Computed values

formula	space group	system	method	remark	result
K2NiF4-type Ca2SiO4	I4/mmm	+2.4% uniaxial strain along [110]	HSE06	-	calculated E<sub>g</sub> (direct) 6.943 eV
HfV3S3Se5	P3m1	-	HLE17	doubtful	net magnetic moment μ 0.09 μB per atom
Ru-Au-Zn-Sn compound RuAuZnSn	F-43m	-	WC	-	average DOS within approximately ±0.2 eV of the Fermi level 0.756 states/eV per atom; average Fermi velocity 4.518 10⁵ m/s
Ta3Pt4Cu	Pmmm	on the lattice of Ta3Ru4Cu	HSE06	-	average DOS within approximately ±0.2 eV of the Fermi level 0.514 states/eV per atom